{"compound": "La2RhZn4Ga3", "space_group": "#115", "method": "DFT-r2SCAN", "ε2^inter(3 eV)": 13, "ε2^inter(5 eV)": 7.7}
{"compound": "BiO2", "space_group": "#141", "method": "DFT-r2SCAN", "ε2^inter(0.5 eV)": 3.8, "ε2^inter(0.75 eV)": 3.9, "ε2^inter(1 eV)": 4.4, "ε2^inter(1.25 eV)": 6.8, "ε2^inter(1.5 eV)": 1.3, "ε2^inter(2 eV)": 0.18}
{"compound": "TiVCAs", "space_group": "P63mc", "method": "DFT-r2SCAN", "ε2^inter(3 eV)": 12, "ε2^inter(5 eV)": 13}
{"compound": "LaAgZnIn", "space_group": "#216", "method": "DFT-r2SCAN", "ε2^inter(3 eV)": 11, "ε2^inter(5 eV)": 6.1}
{"compound": "CrIrAl5", "space_group": "#123", "method": "DFT-r2SCAN", "ε2^inter(0.5 eV)": 33, "ε2^inter(0.75 eV)": 35, "ε2^inter(1 eV)": 26, "ε2^inter(1.25 eV)": 23, "ε2^inter(1.5 eV)": 24, "ε2^inter(2 eV)": 20}
{"compound": "Sc5NiAl4", "space_group": "#123", "method": "DFT-r2SCAN", "ε2^inter(3 eV)": 15, "ε2^inter(5 eV)": 5.9}
{"compound": "MgCuAuGa", "space_group": "#216", "method": "DFT-r2SCAN", "ε2^inter(3 eV)": 11, "ε2^inter(5 eV)": 4.3}
{"compound": "Mo4GaSiC2", "space_group": "#187", "method": "DFT-r2SCAN", "ε2^inter(3 eV)": 16, "ε2^inter(5 eV)": 12}